First-principles data

bare Mo(110) surface, bis(tert-butylimido)bis(dimethylamido)molybdenum adsorbed on a full inhibitor layer of acetic acid (bound by AcOH → C2H3O* + O* + ½ H2; 3.9 per nm²), less one molecule per cell,, simulation cell cross-section 1.54 nm² | transition-state theory on optB88-vdW//r²SCAN+rVV10 (remark: not checked against measurements; with estimated vibrations) | Arrhenius parameter Ea of molecular desorption at 250 °C: 1.33 eV | decadic logarithm of the molecular desorption rate constant in s⁻¹ at 150 °C: 3.8 | decadic logarithm of the molecular desorption rate constant in s⁻¹ at 250 °C: 6.9 | decadic logarithm of the molecular desorption rate constant in s⁻¹ at 350 °C: 8.9
bare W(110) surface, RuO4 adsorbed, simulation cell cross-section 1.13 nm² | transition-state theory on optB88-vdW//r²SCAN+rVV10 (remark: not checked against measurements; a lower, reacted state exists) | Arrhenius parameter Ea of molecular desorption at 250 °C: 8.65 eV | decadic logarithm of the molecular desorption rate constant in s⁻¹ at 150 °C: -85.2 | decadic logarithm of the molecular desorption rate constant in s⁻¹ at 250 °C: -65.5 | decadic logarithm of the molecular desorption rate constant in s⁻¹ at 350 °C: -52.1 | decadic logarithm of the molecular desorption rate constant in s⁻¹ at 450 °C: -42.5
amorphous SiO2 with 4.1 OH per nm², HfCl4 adsorbed on a full inhibitor layer of tris(dimethylamino)(methyl)silane (bound by SiMe(NMe2)3 + H* → SiC5H15N2* + C2H7N; 1.4 per nm²), less one molecule per cell,, 1.45 nm² cell | transition-state theory on rev-vdW-DF2//r²SCAN+rVV10 (remark: not checked against measurements; one patch of a glass that a learned potential made; the slab has a lower form; with estimated vibrations) | Arrhenius parameter Ea of molecular desorption at 250 °C: 1.19 eV | decadic logarithm of the molecular desorption rate constant in s⁻¹ at 150 °C: 3.9 | decadic logarithm of the molecular desorption rate constant in s⁻¹ at 250 °C: 6.6 | decadic logarithm of the molecular desorption rate constant in s⁻¹ at 350 °C: 8.4
W native oxide, modeled as a-WO3 with 4.1 OH/nm², (cyclopentadienyl)trimethoxohafnium adsorbed, simulation cell cross-section 1.46 nm² | transition-state theory on ωB97M-V//r²SCAN+rVV10 (remark: not checked against measurements; a structure isn't fully relaxed; one patch of a glass that a learned potential made; the adsorbed molecule has a nearly broken bond) | Arrhenius parameter Ea of molecular desorption at 250 °C: 1.85 eV | decadic logarithm of the molecular desorption rate constant in s⁻¹ at 150 °C: 0.7 | decadic logarithm of the molecular desorption rate constant in s⁻¹ at 250 °C: 5.0 | decadic logarithm of the molecular desorption rate constant in s⁻¹ at 350 °C: 7.8 | decadic logarithm of the molecular desorption rate constant in s⁻¹ at 450 °C: 9.9
TiN(100) (clean surface), pinacolborane adsorbed, simulation cell cross-section 1.16 nm² | transition-state theory on optB88-vdW//r²SCAN+rVV10 (remark: not checked against measurements) | Arrhenius parameter Ea of molecular desorption at 250 °C: 1.53 eV | decadic logarithm of the molecular desorption rate constant in s⁻¹ at 150 °C: 0.1 | decadic logarithm of the molecular desorption rate constant in s⁻¹ at 250 °C: 3.7 | decadic logarithm of the molecular desorption rate constant in s⁻¹ at 350 °C: 6.0 | decadic logarithm of the molecular desorption rate constant in s⁻¹ at 450 °C: 7.7
bare Pt(111) surface, MoO2Br2 adsorbed, simulation cell cross-section 1.07 nm² | transition-state theory on optB88-vdW//r²SCAN+rVV10 (remark: not checked against measurements; its electronic state is in doubt; the adsorbed molecule has a nearly broken bond) | Arrhenius parameter Ea of molecular desorption at 250 °C: 1.48 eV | decadic logarithm of the molecular desorption rate constant in s⁻¹ at 150 °C: -0.1 | decadic logarithm of the molecular desorption rate constant in s⁻¹ at 250 °C: 3.3 | decadic logarithm of the molecular desorption rate constant in s⁻¹ at 350 °C: 5.6 | decadic logarithm of the molecular desorption rate constant in s⁻¹ at 450 °C: 7.2
amorphous Si3N4 with surface densities of 4.3 NH2 and 4.3 NH per nm², H2O adsorbed on a full inhibitor layer of acetic acid (bound by AcOH + NH2* → C2H3O2* + NH3; 4.3 per nm²), simulation cell cross-section 1.16 nm² | transition-state theory on r²SCAN+rVV10 (remark: this method missed its lab check on layers' densities and losses; one patch of a glass that a learned potential made; the slab has a lower form) | Arrhenius parameter Ea of molecular desorption at 250 °C: 0.52 eV | log10 of the frequency factor for molecular desorption in s⁻¹ at 250 °C: 15.9 | decadic logarithm of the molecular desorption rate constant in s⁻¹ at 150 °C: 9.6 | decadic logarithm of the molecular desorption rate constant in s⁻¹ at 250 °C: 10.8 | decadic logarithm of the molecular desorption rate constant in s⁻¹ at 350 °C: 11.6 | decadic logarithm of the molecular desorption rate constant in s⁻¹ at 450 °C: 12.2
Cu2O(100) with 5.6 bridging OH per 100 Å² (model for the native oxide on copper), tricarbonyl(trimethylenemethane)ruthenium adsorbed on a full inhibitor layer of ethanol (bound by EtOH + OH* → C2H5O* + H2O; 5.6 per nm²), less one molecule per cell,, simulation cell cross-section 1.43 nm² | transition-state theory on optB88-vdW//r²SCAN+rVV10 (remark: not checked against measurements; with estimated vibrations) | Arrhenius parameter Ea of molecular desorption at 250 °C: 0.67 eV | decadic logarithm of the molecular desorption rate constant in s⁻¹ at 150 °C: 9.5 | decadic logarithm of the molecular desorption rate constant in s⁻¹ at 250 °C: 11.1 | decadic logarithm of the molecular desorption rate constant in s⁻¹ at 350 °C: 12.1
amorphous Al2O3 with 7.2 OH per nm², WCl5 adsorbed on a full inhibitor layer of acetic acid (bound by AcOH + OH* → C2H3O2* + H2O; 5.4 per nm²), 1.11 nm² cell | transition-state theory on rev-vdW-DF2//r²SCAN+rVV10 (remark: not checked against measurements; one patch of a glass that a learned potential made; the reference layer relaxed to a lower form; the slab has a lower form; with estimated vibrations) | Arrhenius parameter Ea of molecular desorption at 400 °C: 0.93 eV | decadic logarithm of the molecular desorption rate constant in s⁻¹ at 250 °C: 9.1 | decadic logarithm of the molecular desorption rate constant in s⁻¹ at 400 °C: 11.2 | decadic logarithm of the molecular desorption rate constant in s⁻¹ at 550 °C: 12.4
bare Ru(0001) surface, (ethylcyclopentadienyl)(pyrrolyl)ruthenium adsorbed on a full inhibitor layer of acetylacetone (enol) (bound by Hacac → C5H7O2* + ½ H2; 2.5 per nm²), simulation cell cross-section 1.57 nm² | transition-state theory on rev-vdW-DF2//r²SCAN+rVV10 (remark: not checked against measurements; with estimated vibrations) | Arrhenius parameter Ea of molecular desorption at 250 °C: 0.72 eV | decadic logarithm of the molecular desorption rate constant in s⁻¹ at 150 °C: 9.4 | decadic logarithm of the molecular desorption rate constant in s⁻¹ at 250 °C: 11.1 | decadic logarithm of the molecular desorption rate constant in s⁻¹ at 350 °C: 12.2
hydroxylated m-ZrO2(-111) slab carrying 4.5 bridging OH per nm², bis(ethylcyclopentadienyl)ruthenium adsorbed on a full inhibitor layer of butanal (bound by butanal + H* → C4H9O*; 3.0 per nm²), less one molecule per cell,, simulation cell cross-section 1.33 nm² | transition-state theory on rev-vdW-DF2//r²SCAN+rVV10 (remark: not checked against measurements; with estimated vibrations) | Arrhenius parameter Ea of molecular desorption at 250 °C: 0.83 eV | decadic logarithm of the molecular desorption rate constant in s⁻¹ at 150 °C: 8.3 | decadic logarithm of the molecular desorption rate constant in s⁻¹ at 250 °C: 10.2 | decadic logarithm of the molecular desorption rate constant in s⁻¹ at 350 °C: 11.5
bare Cu(111) surface, bis(ethylcyclopentadienyl)ruthenium adsorbed on a full inhibitor layer of 1,3-dimethylimidazol-2-ylidene (bound by IMe → C5H7N2* + ½ H2; 3.4 per nm²), simulation cell cross-section 1.48 nm² | transition-state theory on optB88-vdW//r²SCAN+rVV10 (remark: not checked against measurements; with estimated vibrations) | Arrhenius parameter Ea of molecular desorption at 250 °C: 0.75 eV | decadic logarithm of the molecular desorption rate constant in s⁻¹ at 150 °C: 9.3 | decadic logarithm of the molecular desorption rate constant in s⁻¹ at 250 °C: 11.0 | decadic logarithm of the molecular desorption rate constant in s⁻¹ at 350 °C: 12.2
bare amorphous HfO2 substrate, MoOCl4 adsorbed, simulation cell cross-section 1.19 nm² | transition-state theory on ωB97M-V//r²SCAN+rVV10 (remark: not checked against measurements; one patch of a glass that a learned potential made; the adsorbed molecule has a nearly broken bond) | Arrhenius parameter Ea of molecular desorption at 250 °C: 2.85 eV | decadic logarithm of the molecular desorption rate constant in s⁻¹ at 150 °C: -16.3 | decadic logarithm of the molecular desorption rate constant in s⁻¹ at 250 °C: -9.8 | decadic logarithm of the molecular desorption rate constant in s⁻¹ at 350 °C: -5.4 | decadic logarithm of the molecular desorption rate constant in s⁻¹ at 450 °C: -2.2
amorphous MoO3, OH coverage 4.1 nm⁻² (native MoOx model), tetrakis(dimethylamido)hafnium adsorbed on a full inhibitor layer of aniline (bound by aniline + OH* → C6H6N* + H2O; 2.7 per nm²), simulation cell cross-section 1.46 nm² | transition-state theory on HSE06-D3(BJ)//r²SCAN+rVV10 (remark: not checked against measurements; one patch of a glass that a learned potential made; with estimated vibrations) | Arrhenius parameter Ea of molecular desorption at 250 °C: 1.84 eV | decadic logarithm of the molecular desorption rate constant in s⁻¹ at 150 °C: -1.5 | decadic logarithm of the molecular desorption rate constant in s⁻¹ at 250 °C: 2.7 | decadic logarithm of the molecular desorption rate constant in s⁻¹ at 350 °C: 5.5
a-TiO2 (4.1 OH/nm²), butylphosphonic acid adsorbed, simulation cell cross-section 1.46 nm² | transition-state theory on rev-vdW-DF2//r²SCAN+rVV10 (remark: not checked against measurements; one patch of a glass that a learned potential made) | Arrhenius parameter Ea of molecular desorption at 250 °C: 1.88 eV | decadic logarithm of the molecular desorption rate constant in s⁻¹ at 150 °C: -1.3 | decadic logarithm of the molecular desorption rate constant in s⁻¹ at 250 °C: 3.0 | decadic logarithm of the molecular desorption rate constant in s⁻¹ at 350 °C: 5.9 | decadic logarithm of the molecular desorption rate constant in s⁻¹ at 450 °C: 8.0
clean (001) surface of C54-type TiSi2, tetrakis(dimethylamido)hafnium adsorbed on a full inhibitor layer of butanal (bound by butanal → C4H7O* + H*; 3.8 per nm²), less one molecule per cell,, simulation cell cross-section 1.57 nm² | transition-state theory on optB88-vdW//r²SCAN+rVV10 (remark: not checked against measurements; the inhibitors move aside, over an unknown barrier; the slab has a lower form; with estimated vibrations) | Arrhenius parameter Ea of molecular desorption at 250 °C: 1.30 eV | decadic logarithm of the molecular desorption rate constant in s⁻¹ at 150 °C: 3.6 | decadic logarithm of the molecular desorption rate constant in s⁻¹ at 250 °C: 6.6 | decadic logarithm of the molecular desorption rate constant in s⁻¹ at 350 °C: 8.6